| formula | symmetry | system | theory | result | lab value |
|---|---|---|---|---|---|
| MnNiZr8 | C2/m | 1 + 1 superlattice | DFT-LDA | average DOS within approximately ±0.4 eV of the Fermi level 1.244 states/eV per atom | - |
| CoPdSi2 | P21/m | 1 + 1 superlattice | r2SCAN meta-GGA | average DOS within approximately ±0.4 eV of the Fermi level 0.276 states/eV per atom | - |
| Ge2Y | P6/mmm | - | DFT (PBEsol) | average DOS within approximately ±0.4 eV of the Fermi level 0.458 states/eV per atom | - |
| Cr2Fe2GaInRu2 | P-4m2 | 1 + 1 superlattice | DFT (PBEsol) | average DOS within approximately ±0.4 eV of the Fermi level 1.002 states/eV per atom; spin polarization P close to the Fermi level 69.09 %; largest single-site spin moment (m_max) 1.787 μ_B | - |
| MnP2W | P63/mmc | - | DFT (PBEsol) | average DOS within approximately ±0.4 eV of the Fermi level 0.524 states/eV per atom; spin polarization P close to the Fermi level -7.67 %; largest single-site spin moment (m_max) 1.609 μ_B | - |
| NaSe2Tm | R-3m | - | DFT (PBEsol) | average DOS within approximately ±0.4 eV of the Fermi level 1.809 states/eV per atom; spin polarization P close to the Fermi level -84.27 %; largest single-site spin moment (m_max) 1.583 μ_B | - |
| Heusler Co2MnSi | - | - | r2SCAN meta-GGA | average DOS within approximately ±0.4 eV of the Fermi level 0.293 states/eV per atom; spin polarization P close to the Fermi level 88.05 %; largest single-site spin moment (m_max) 3.152 μ_B | ordered moment = 3.57 μB (Heusler, for Mn) |
| BNiPd | P4/mbm | 1 + 1 superlattice | r²SCAN+rVV10 | average DOS within approximately ±0.4 eV of the Fermi level 0.528 states/eV per atom | - |
| HfNTi | P2/m | - | r²SCAN+SOC | average DOS within approximately ±0.4 eV of the Fermi level 0.614 states/eV per atom | - |
| GaInO2P2Zn2 | Pm | 1 + 1 superlattice | DFT (PBEsol) | average DOS within approximately ±0.4 eV of the Fermi level 0.112 states/eV per atom | - |
| AlSnTi6 | P-3m1 | 2 + 2 superlattice | HSE06 hybrid DFT | average DOS within approximately ±0.4 eV of the Fermi level 0.605 states/eV per atom | - |
| AsCa2PPbSn | Pm | 2 + 2 superlattice | DFT (PBEsol) | average DOS within approximately ±0.4 eV of the Fermi level 0.235 states/eV per atom; arithmetic mean of the Voigt and Reuss shear moduli 25.24 GPa; Young's modulus (Voigt–Reuss–Hill average) 63.95 GPa; νH 0.267; aggregate compressional wave velocity VP 3.850 km/s; polycrystalline transverse sound velocity 2.170 km/s | - |
| Co2HfMn2Zn | P-4m2 | 2 + 2 superlattice | PBEsol+SOC | average DOS within approximately ±0.4 eV of the Fermi level 1.118 states/eV per atom; largest single-site spin moment (m_max) 1.124 μ_B; maximum on-site orbital magnetic moment (absolute value) 0.060 μ_B | - |
| CaH2Li4P2Pb | Amm2 | 1 + 1 superlattice | r²SCAN-L | average DOS within approximately ±0.4 eV of the Fermi level 0.074 states/eV per atom | - |
| Ti3S | Cmcm | - | DFT (PBEsol) | average DOS within approximately ±0.4 eV of the Fermi level 0.826 states/eV per atom | - |
| MoPdPt | Cmme | 2 + 2 superlattice | r2SCAN meta-GGA | average DOS within approximately ±0.4 eV of the Fermi level 0.714 states/eV per atom | - |
| GaGeIr2 | P21/c | 2 + 2 superlattice | DFT (PBEsol) | average DOS within approximately ±0.4 eV of the Fermi level 0.312 states/eV per atom | - |
| ScAlSb2 | P63mc | - | DFT (PBEsol) | average DOS within approximately ±0.4 eV of the Fermi level 0.313 states/eV per atom | - |
| AlOs4 | I4/m | - | WC | average DOS within approximately ±0.4 eV of the Fermi level 0.953 states/eV per atom | - |
| Al2Cu2HfNi2Zr | P-3m1 | 2 + 2 superlattice | MGGAC | average DOS within approximately ±0.4 eV of the Fermi level 0.461 states/eV per atom | - |
| LaYN2 | P4/nmm | 4 + 4 superlattice | optB88-vdW | average DOS within approximately ±0.4 eV of the Fermi level 0.098 states/eV per atom | - |
| Cu2O4ScTl | P-3m1 | 1 + 1 superlattice | mTASK | average DOS within approximately ±0.4 eV of the Fermi level 0.355 states/eV per atom | - |
| Pt2TeSeS2 | P3m1 | 2 + 2 superlattice | DFT-LDA | average DOS within approximately ±0.4 eV of the Fermi level 0.263 states/eV per atom | - |
| SrMg2SnGe | I4mm | 1 + 1 superlattice | r2SCAN meta-GGA | average DOS within approximately ±0.4 eV of the Fermi level 0.311 states/eV per atom | - |